Calculated properties

Within DFT-HSE06, Ca6Se3O2 [C2/m, No. 12] (-0.5% biaxial strain parallel to (001)) is found to have a calculated smallest valence-to-conduction band gap at the same k-point of 1.034 eV.
ordered Si0.5Ge0.5 [P3m1, No. 156] (at 6 GPa) was studied in DFT-HSE06, where its calculated smallest valence-to-conduction band gap at the same k-point equals 1.552 eV.